{"formula": "MgB4 (magnesium tetraboride)", "sg": "No. 62", "case": "biaxially strained by +3.6% in the (001) plane, cell otherwise fixed", "xc": "MS-PBEl", "calculated minimum direct energy gap [eV]": 0.641}
{"formula": "SnLa2Br2", "sg": "No. 166", "xc": "TPSS", "remark": "doubtful: the gap is so narrow that the bands may be inverted", "hole conductivity effective mass (directional harmonic mean) [m_0]": 0.654}
{"formula": "NiCuTi4", "sg": "No. 123", "xc": "PBEsol", "enthalpy of formation [eV atom⁻¹]": -0.22}
{"formula": "Co2Pt3Fe2", "sg": "No. 12", "xc": "PBEsol", "volume per atom [Å3/atom]": 12.9}
{"formula": "C5H12N2S", "sg": "No. 14", "xc": "r2SCAN+D3(BJ)", "lattice constant a [Å]": 8.873, "cell parameter along the b axis [Å]": 9.731, "crystallographic density Dx [g/cm3]": 1.254, "average nearest-neighbor distance [Å]": 1.120, "conventional-cell β [deg]": 94.96, "shortest N nearest-neighbour distance [Å]": 1.021}
{"formula": "Co3Pd2Si5", "sg": "C2/m", "xc": "PBEsol", "volume per atom [Å3/atom]": 12.5}
{"formula": "Cu2AgI4", "sg": "No. 111", "xc": "PBEsol+D3(BJ)", "DOS within ~0.2 eV of EF [states/eV per atom]": 0.819}
{"formula": "Pd3Te8", "sg": "No. 148", "case": "at 8 GPa", "xc": "PBEsol", "DOS within ~0.4 eV of EF [states/eV per atom]": 0.446}
{"formula": "BaRa2Sc3Si3H3", "sg": "R3", "xc": "r2SCAN", "volume per atom [Å3/atom]": 25.4}
{"formula": "Ni3PdPt2", "sg": "No. 156", "xc": "r2SCAN", "B0 [GPa]": 211}
{"formula": "C8H7BrO2Ru", "sg": "No. 2", "case": "at 4 GPa", "xc": "r2SCAN+D3(BJ)", "calculated minimum direct energy gap [eV]": 2.738}
{"formula": "Mn3MoTe4", "sg": "No. 215", "xc": "SOGGA", "remark": "doubtful", "net magnetization [μ_B/atom]": 1.14}
{"formula": "In2Pd4LuMg", "sg": "No. 166", "case": "+1.5% axial strain along [0001] at fixed cross-section", "xc": "AM05", "calculated VBM–CBM gap [eV]": 0.00}
{"formula": "Cd5ZnBa5", "sg": "No. 38", "case": "+2% isotropic strain within the (001) plane", "xc": "r2SCAN", "DOS within ~0.4 eV of EF [states/eV per atom]": 0.867, "energy difference ΔE with respect to the unstrained lattice [meV per atom]": 3.100, "average in-plane normal stress (+ tensile, − compressive) [GPa]": 0.707}
{"formula": "Na2ZnCdAs2", "sg": "P-4m2", "xc": "PET-OMat-S (machine-learned potential)", "Hill shear modulus [GPa]": 14.55, "E_VRH [GPa]": 37.82, "c11 [GPa]": 62.88, "c12 [GPa]": 16.06, "c13 [GPa]": 17.83, "c33 [GPa]": 55.09}
{"formula": "Ga2B4N3As3", "sg": "No. 38", "xc": "TASK", "calculated minimum direct energy gap [eV]": 1.541}